am-InGaZnO4, In atom (bonded to 4 O and 1 H; to 5 O without the defect; 1.97 Å from the defect) at an O vacancy holding two H (charge +2; as one H on metal and a hydroxyl; the missing O was bonded to 2 In and 1 Zn; nearest metals In at 2.0 Å, In at 2.3 Å, Zn at 2.7 Å, Ga at 3.4 Å and Ga at 3.6 Å) by DFT-r2SCAN (remark: not checked against measurements; a learned potential made the glass; the structure isn't a minimum in HSE06; without the cell's charged background, about 0.2 eV higher per unit of positive charge; with the core hole its sign may differ) -> initial-state In 1s binding-energy shift (relative to its element's mean in the defect-free film) 0.29 eV, initial-state In 1s binding-energy shift (relative to the same atom without the defect) 0.53 eV